First-principles data

- W_Ga-H complex near the a-HfO₂/a-InGaZnO₄ interface, distance from interface 1 into the amorphous InGaZnO₄: 1.4 Å: r²SCAN (remark: one site in one model; includes a wider rearrangement of the stack; an unsure charge correction; not checked against measurements) binding energy (positive if bound) relative to interstitial H 5.8 Å into the amorphous InGaZnO₄, Fermi level at the VBM of amorphous InGaZnO₄ -0.13 eV, E_b (positive if bound) vs. interstitial H 5.8 Å into amorphous InGaZnO₄, E_F at mid-gap of amorphous InGaZnO₄ -0.13 eV, E_b (positive if bound) vs. interstitial H 5.8 Å into amorphous InGaZnO₄, E_F at the conduction band minimum of amorphous InGaZnO₄ -0.13 eV